crystal & space group & system & theory & result \\
\hline
MgCu$_3$Ga$_2$ & No. 194 & cadmium atom occupying a magnesium lattice site, 1 of 6 replaced & r2SCAN meta-GGA & lattice parameter along the a axis 4.154 Å; unit-cell edge length c 11.42 Å; average distance from the impurity site to the 14 nearest atoms 2.885 Å; relative change in mean atomic volume 0.543 % \\
FeCoPtNi$_5$ & No. 123 & - & DFT (PBEsol) & lattice parameter along the a axis 3.551 Å; unit-cell edge length c 7.081 Å \\
CoPd$_3$ & No. 12 & - & DFT (PBEsol) & lattice parameter along the a axis 4.674 Å; lattice parameter b 2.697 Å; unit-cell edge length c 8.823 Å; volumetric mass density 11.47 g/cm3; mean NN distance 2.599 Å; mean nearest-neighbour (NN) distance of palladium for a coordination number of 12 2.703 Å \\
SrAu$_3$Zn$_2$ & No. 191 & - & r2SCAN meta-GGA & lattice parameter along the a axis 5.852 Å; unit-cell edge length c 4.069 Å \\
K$_2$CdSnS$_4$ & No. 5 & iodine atom occupying a sulfur lattice site (site 2 of 2), 6.25% I-doped & HSE06 hybrid DFT & lattice parameter along the a axis 9.947 Å; lattice parameter b 9.283 Å; unit-cell edge length c 7.138 Å; average distance from the impurity site to the 2 nearest atoms 3.072 Å; relative change in mean atomic volume 3.298 % \\
Sc$_2$InGaN$_4$ & No. 160 & - & r2SCAN meta-GGA & lattice parameter along the a axis 3.174 Å; unit-cell edge length c 30.78 Å \\
Sc$_2$N & No. 166 & - & r2SCAN meta-GGA & lattice parameter along the a axis 3.222 Å; unit-cell edge length c 32.20 Å; volumetric mass density 3.578 g/cm3; mean NN distance 2.225 Å; shortest interatomic distance 2.223 Å \\
W2VReS8 & Imm2 & - & r²SCAN+D3(BJ) & lattice parameter along the a axis 3.139 Å; lattice parameter b 24.66 Å; unit-cell edge length c 5.447 Å; volumetric mass density 6.784 g/cm3; mean NN distance 2.373 Å; mean nearest-neighbour (NN) distance of tungsten for a coordination number of 6 2.399 Å \\
NaP$_2$SbS$_6$ & No. 4 & - & HSE06 hybrid DFT & lattice parameter along the a axis 6.576 Å; lattice parameter b 7.814 Å; unit-cell edge length c 9.482 Å \\
B20 CoSi & P213 & Cu substituting for Si, 1 in 16 & r2SCAN meta-GGA & lattice parameter along the a axis 4.397 Å; average distance from the impurity site to the 13 nearest atoms 2.544 Å; relative change in mean atomic volume 0.994 % \\
FrK$_2$F$_3$ & No. 164 & - & r2SCAN meta-GGA & lattice parameter along the a axis 3.967 Å; unit-cell edge length c 9.702 Å \\
CdGa$_2$SnAs$_4$ & No. 121 & bismuth atom occupying a tin lattice site, 1 of 5 replaced & r2SCAN meta-GGA & lattice parameter along the a axis 5.889 Å; unit-cell edge length c 11.88 Å; average distance from the impurity site to the 4 nearest atoms 2.762 Å; relative change in mean atomic volume 1.330 % \\
Nb$_6$WRh & No. 139 & - & r2SCAN meta-GGA & lattice parameter along the a axis 4.583 Å; unit-cell edge length c 13.07 Å; volumetric mass density 10.21 g/cm3; mean NN distance 2.801 Å; shortest interatomic distance 2.798 Å \\
SrSn$_5$Te$_6$ & No. 12 & - & r2SCAN meta-GGA & lattice parameter along the a axis 7.899 Å; lattice parameter b 13.67 Å; unit-cell edge length c 7.894 Å; volumetric mass density 5.977 g/cm3; mean NN distance 3.186 Å; cell angle beta (conventional cell) 109.5 degrees \\
RhPtAg & No. 129 & nickel atom occupying a platinum lattice site, 25% Ni-doped & r2SCAN meta-GGA & lattice parameter along the a axis 2.737 Å; unit-cell edge length c 11.98 Å; average distance from the impurity site to the 12 nearest atoms 2.740 Å; relative change in mean atomic volume -2.274 % \\
SrMgTiPt$_2$ & No. 119 & - & r2SCAN meta-GGA & lattice parameter along the a axis 4.294 Å; unit-cell edge length c 11.46 Å; volumetric mass density 8.645 g/cm3; mean NN distance 2.761 Å; shortest interatomic distance 2.620 Å \\